At the MS2 level, a (101̄0)-oriented surface of wurtzite CdSe (P6₃mc) (11.4 Å film) (remark: doubtful: it includes the strain energy of another functional's geometry) shows a surface energy of 0.29 J/m^2.
According to DFT (LDA), a (101̄0)-oriented surface of AuLiSn₂ (P3̄m1) (11.2 Å film) has an E_vac − EF of 4.21 eV.
At the PBE+D3(BJ) level, MoO₄W (P6̄m2) shows a computed max. energy gap near EF of 0.444 eV and a computed energy of the lowest unoccupied state relative to the highest occupied state of 0.444 eV.
According to DFT-PBEsol, a neutral Al-on-As antisite (AlAs) in Al₅AsP₄ (I4̄) (40-atom cell, from the pure elements) has a ΔEf of 4.03 eV.